DFT results

formula, symmetry, method, result, measured
VO, Pmmn, Boltzmann equation in the hybrid HSE06, "relative coherence contribution to the lattice thermal conductivity at 300 K (HSE06) 0.19 %; mean phonon Γ/ω (HSE06, 300 K) 0.6 %", -
AgIn3As2Te2, P-4m2, Boltzmann equation in the hybrid HSE06, "relative coherence contribution to the lattice thermal conductivity at 300 K (HSE06) 2.42 %; mean phonon Γ/ω (HSE06, 300 K) 2.4 %", -
stannite Cu2HgGeS4, I-42m, Boltzmann equation in the hybrid HSE06, "relative coherence contribution to the lattice thermal conductivity at 300 K (HSE06) 5.44 %; ratio of largest to smallest principal lattice thermal conductivity at 300 K from the phonon Boltzmann equation at the HSE06 level 1.71; LTC in the most thermally resistive direction at 300 K from the phonon Boltzmann equation at the HSE06 level 1.51 W/(m K); mean phonon Γ/ω (HSE06, 300 K) 3.6 %; direction-averaged lattice thermal conductivity κ_lat at 300 K from the HSE06 phonon BTE 2.22 W/(m K)", -
Tl2TiO3, Pnma, Boltzmann equation in the hybrid HSE06, "relative coherence contribution to the lattice thermal conductivity at 300 K (HSE06) 28.33 %; ratio of largest to smallest principal lattice thermal conductivity at 300 K from the phonon Boltzmann equation at the HSE06 level 2.03; LTC in the most thermally resistive direction at 300 K from the phonon Boltzmann equation at the HSE06 level 0.73 W/(m K); mean phonon Γ/ω (HSE06, 300 K) 7.6 %; direction-averaged lattice thermal conductivity κ_lat at 300 K from the HSE06 phonon BTE 0.99 W/(m K)", -
SnW2O8, P2/c, Boltzmann equation in the hybrid HSE06, "relative coherence contribution to the lattice thermal conductivity at 300 K (HSE06) 3.59 %; ratio of largest to smallest principal lattice thermal conductivity at 300 K from the phonon Boltzmann equation at the HSE06 level 1.39; LTC in the most thermally resistive direction at 300 K from the phonon Boltzmann equation at the HSE06 level 7.66 W/(m K); mean phonon Γ/ω (HSE06, 300 K) 1.4 %; direction-averaged lattice thermal conductivity κ_lat at 300 K from the HSE06 phonon BTE 8.90 W/(m K)", -
In4SnO8, C2/m, Boltzmann equation in the hybrid HSE06, "relative coherence contribution to the lattice thermal conductivity at 300 K (HSE06) 2.87 %; ratio of largest to smallest principal lattice thermal conductivity at 300 K from the phonon Boltzmann equation at the HSE06 level 3.00; LTC in the most thermally resistive direction at 300 K from the phonon Boltzmann equation at the HSE06 level 5.10 W/(m K); mean phonon Γ/ω (HSE06, 300 K) 1.6 %; direction-averaged lattice thermal conductivity κ_lat at 300 K from the HSE06 phonon BTE 9.08 W/(m K)", -
NiSeO4, Cmcm, Boltzmann equation in the hybrid HSE06, "relative coherence contribution to the lattice thermal conductivity at 300 K (HSE06) 3.07 %; mean phonon Γ/ω (HSE06, 300 K) 1.9 %", -
Ba2GeP2, P2_1/c, Boltzmann equation in the hybrid HSE06, "relative coherence contribution to the lattice thermal conductivity at 300 K (HSE06) 6.99 %; ratio of largest to smallest principal lattice thermal conductivity at 300 K from the phonon Boltzmann equation at the HSE06 level 1.13; LTC in the most thermally resistive direction at 300 K from the phonon Boltzmann equation at the HSE06 level 1.70 W/(m K); mean phonon Γ/ω (HSE06, 300 K) 1.8 %; direction-averaged lattice thermal conductivity κ_lat at 300 K from the HSE06 phonon BTE 1.80 W/(m K)", -
NdZnAsO, P4/nmm, Boltzmann equation in the hybrid HSE06, "relative coherence contribution to the lattice thermal conductivity at 300 K (HSE06) 1.96 %; ratio of largest to smallest principal lattice thermal conductivity at 300 K from the phonon Boltzmann equation at the HSE06 level 2.76; LTC in the most thermally resistive direction at 300 K from the phonon Boltzmann equation at the HSE06 level 2.86 W/(m K); mean phonon Γ/ω (HSE06, 300 K) 1.7 %; direction-averaged lattice thermal conductivity κ_lat at 300 K from the HSE06 phonon BTE 6.22 W/(m K)", -
La2ZnO4, Pnma, Boltzmann equation in the hybrid HSE06, "relative coherence contribution to the lattice thermal conductivity at 300 K (HSE06) 11.52 %; ratio of largest to smallest principal lattice thermal conductivity at 300 K from the phonon Boltzmann equation at the HSE06 level 1.66; LTC in the most thermally resistive direction at 300 K from the phonon Boltzmann equation at the HSE06 level 2.62 W/(m K); mean phonon Γ/ω (HSE06, 300 K) 3.8 %; direction-averaged lattice thermal conductivity κ_lat at 300 K from the HSE06 phonon BTE 3.51 W/(m K)", -
2H delafossite CuAlO2, -, Boltzmann equation in the hybrid HSE06, "relative coherence contribution to the lattice thermal conductivity at 300 K (HSE06) 0.40 %; ratio of largest to smallest principal lattice thermal conductivity at 300 K from the phonon Boltzmann equation at the HSE06 level 1.53; LTC in the most thermally resistive direction at 300 K from the phonon Boltzmann equation at the HSE06 level 51.42 W/(m K); mean phonon Γ/ω (HSE06, 300 K) 0.7 %; direction-averaged lattice thermal conductivity κ_lat at 300 K from the HSE06 phonon BTE 60.58 W/(m K)", "CuAlO2 (delafossite, R-3m): thermal conductivity = 3.5 W/(m K) (298 K)"
SrCu2O2, I4_1/amd, Boltzmann equation in the hybrid HSE06, "relative coherence contribution to the lattice thermal conductivity at 300 K (HSE06) 15.46 %; ratio of largest to smallest principal lattice thermal conductivity at 300 K from the phonon Boltzmann equation at the HSE06 level 1.10; LTC in the most thermally resistive direction at 300 K from the phonon Boltzmann equation at the HSE06 level 2.21 W/(m K); mean phonon Γ/ω (HSE06, 300 K) 7.6 %; direction-averaged lattice thermal conductivity κ_lat at 300 K from the HSE06 phonon BTE 2.29 W/(m K)", -
KCuZrS3, Cmcm, Boltzmann equation in the hybrid HSE06, "relative coherence contribution to the lattice thermal conductivity at 300 K (HSE06) 10.28 %; ratio of largest to smallest principal lattice thermal conductivity at 300 K from the phonon Boltzmann equation at the HSE06 level 4.98; LTC in the most thermally resistive direction at 300 K from the phonon Boltzmann equation at the HSE06 level 0.70 W/(m K); mean phonon Γ/ω (HSE06, 300 K) 4.0 %; direction-averaged lattice thermal conductivity κ_lat at 300 K from the HSE06 phonon BTE 2.20 W/(m K)", -
CuNbO3F, P-1, Boltzmann equation in the hybrid HSE06, "relative coherence contribution to the lattice thermal conductivity at 300 K (HSE06) 5.63 %; mean phonon Γ/ω (HSE06, 300 K) 2.0 %", -
NaLiCrO4, Cmcm, Boltzmann equation in the hybrid HSE06, "relative coherence contribution to the lattice thermal conductivity at 300 K (HSE06) 13.66 %; ratio of largest to smallest principal lattice thermal conductivity at 300 K from the phonon Boltzmann equation at the HSE06 level 2.30; LTC in the most thermally resistive direction at 300 K from the phonon Boltzmann equation at the HSE06 level 1.56 W/(m K); mean phonon Γ/ω (HSE06, 300 K) 7.4 %; direction-averaged lattice thermal conductivity κ_lat at 300 K from the HSE06 phonon BTE 2.46 W/(m K)", -
Na4CuO3, Cc, Boltzmann equation in the hybrid HSE06, "relative coherence contribution to the lattice thermal conductivity at 300 K (HSE06) 46.7 %; mean phonon Γ/ω (HSE06, 300 K) 6.7 %", -